Simulation summary

With r2SCAN+rVV10, we obtain for Cs₂Pb₂USe₆ (C2/m, monoclinic) a V_zz(Cs) of -9.16 ×10²¹ V/m², a cesium electric field gradient (EFG) asymmetry parameter of 0.48, a Cs NQCC (absolute value) of 0.760 MHz, a highest pure quadrupole resonance frequency of cesium of 0.159 MHz, a V_zz(Pb) of -4.10 ×10²¹ V/m² and a lead electric field gradient (EFG) asymmetry parameter of 0.58.
With r2SCAN+rVV10, we obtain for RbTbTe₂ (R-3m, rhombohedral) a V_zz(Rb) of -3.44 ×10²¹ V/m², a rubidium electric field gradient (EFG) asymmetry parameter of 0.00, a Rb NQCC (absolute value) of 11.1 MHz, a highest pure quadrupole resonance frequency of rubidium of 5.56 MHz, a V_zz(Te) of -0.45 ×10²¹ V/m² and a tellurium electric field gradient (EFG) asymmetry parameter of 0.00.